Calculated properties

rhombohedral ZnBe3Te3S (space group R3m), ordered, space group Cm, 50% unlike pairs by PET-OMAD-S+D3(BJ) (machine-learned potential) → energy relative to the R3m ordering 0.307 meV per atom